Calculations on a (121)-oriented surface of ZrWMo (space group Imma, no. 74) with r2SCAN meta-GGA yield a surface energy σ of 2.91 J/m2.
Calculations on the (100) surface of HfSiO4 (space group I41/amd) with r2SCAN meta-GGA yield a semilocal EA of 2.32 eV and a depth of the valence band maximum below the vacuum level in semilocal DFT of 8.32 eV.
With r²SCAN+rVV10, we obtain for HgInSbTe (space group R3m, no. 160) a mean atomic volume of 34.8 A^3/atom.
With r²SCAN+D4, we obtain for SmThPo₆ (space group Amm2, no. 38) (remark: 4f moments left out) a magnetic moment per atom of 0.00 μB/atom.
With r2SCAN meta-GGA, we obtain for a (310)-oriented surface of MnAuSn (space group F-43m, no. 216) a surface energy σ of 1.10 J/m2.
With r²SCAN+U, we obtain for a neutral O vacancy (V_O) in GaCrO₃ (space group C2/c, no. 15) (O-rich) a ΔEf of 4.76 eV.
Calculations on Hf₅Sn₄ (space group P6₃/mcm, no. 193) with r2SCAN meta-GGA yield a bulk modulus of 119 GPa.
Calculations on a (01-12)-oriented surface of Mn₄Co₅Ga (space group R-3m, no. 166) with r2SCAN meta-GGA yield a surface energy σ of 2.34 J/m2.
With HSE06 hybrid DFT, we obtain for LaGaSe₂ (space group Pm, no. 6) a theoretical band gap Eg of 0.97 eV.
Calculations on a (01-11)-oriented surface of NiAuIn₂ (space group P-3m1, no. 164) (no spin) with RPBE yield a surface energy σ of 0.67 J/m2.
With r²SCAN, with HSE06's ε∞, we obtain for M-type GdTaO4 (space group C2/c) a static relative permittivity of 19.4.
Calculations on Sr₂SnSe₃F₂ (space group Pnma, no. 62) with r2SCAN meta-GGA yield a high-frequency dielectric constant ε∞ (r2SCAN) of 4.83.
With HSE06 hybrid DFT, we obtain for Be₃₅RhO₃₆ (space group P3m1, no. 156) a theoretical band gap Eg of 3.59 eV.
Calculations on a neutral N vacancy in Sr5Ge2N6 (space group C2/c) with r2SCAN meta-GGA yield a vacancy-induced change in total magnetic moment of 1 μ_B.
Calculations on NaGdI₄ (space group P2/c, no. 13) with HSE06 hybrid DFT yield a theoretical minimum direct band gap of 3.96 eV.
Calculations on Sr₃Ga₂N₄ (space group Pnna, no. 52) with HSE06 hybrid DFT yield a theoretical minimum direct band gap of 2.76 eV.
With r2SCAN meta-GGA, we obtain for Hf₂ZrN (space group P6₃/mmc, no. 194) a mean atomic volume of 17.5 A^3/atom.
Calculations on Hf₄ZnN₂ (space group R-3m, no. 166) with r2SCAN meta-GGA yield a magnetic moment per atom of 0.00 μB/atom.
Calculations on Zn₁₆PtSi₁₅O₄₈ (space group P1, no. 1) with r2SCAN meta-GGA yield a mean atomic volume of 11.1 A^3/atom.
Calculations on AgIn₂SbTe₂ (space group I-4m2, no. 119) with r2SCAN meta-GGA yield a theoretical density of 5.73 g/cm3, a signed distance to the hull of all other phases (positive above) of 9 meV/atom and a cohesive energy of 2.78 eV per atom.
With r2SCAN meta-GGA, we obtain for DyMnSi (space group Pnma, no. 62) a bulk modulus of 86 GPa.
With HSE06 hybrid DFT, we obtain for Nd₂SiS₅ (space group P2₁/c, no. 14) a ΔHf of -1.75 eV per atom.
Calculations on ordered Mg₀.₅Hg₀.₅S (space group P-4m2, no. 115) with HSE06 hybrid DFT yield a theoretical minimum direct band gap of 2.12 eV and a theoretical energy gap including spin-orbit interaction of 2.10 eV.
Calculations on LiInAl4S8 (space group F-43m) with r2SCAN meta-GGA yield a theoretical minimum direct band gap of 2.01 eV.
Calculations on a (001)-oriented surface of Ta₆ReAu (space group P4/mmm, no. 123) with r²SCAN+rVV10 yield a surface energy σ of 2.30 J/m2.
Calculations on interstitial Si in In2AlSb3 (space group I-4m2) with the study of a defect (r²SCAN+rVV10, against HSE06's band edges) yield a defect formation energy E_f (EF at midgap, most favorable chemical potentials) of 3.08 eV and an energy to form the interstitial from its elemental reservoir at a mid-gap Fermi level of 3.08 eV.
Calculations on orthorhombic CaSiN₂ with HSE06 hybrid DFT yield a magnetic moment per atom of 0.00 μB/atom.
With RPBE, we obtain for Ti₂Ta₄Al₇ (space group R-3m, no. 166) (compare: mixture) a RPBE equilibrium volume of 16.75 A^3/atom, a RPBE enthalpy of formation ΔHf at 0 K of -0.293 eV per atom and a RPBE max. site moment of 0.11 μ_B.
With HSE06 hybrid DFT, we obtain for Ca₂V₂O₇ (space group P-1, no. 2) (remark: or more) a HSE06 conduction-band effective mass in the heavy-mass direction of 50 m_e.
Calculations on the (001) surface of Y2Ru2Si (space group Immm) with PET-MAD, on a structure that it relaxed and DFT didn't yield a CO adsorption energy from relaxation with a machine-learned potential of -1.09 eV.
With r²SCANh, we obtain for Zn12TiGe5O24 (space group P1) a mean atomic volume of 13.3 A^3/atom.
With r2SCAN meta-GGA, we obtain for ScNiAsO (space group P4/nmm, no. 129) a ΔHf of -1.85 eV per atom.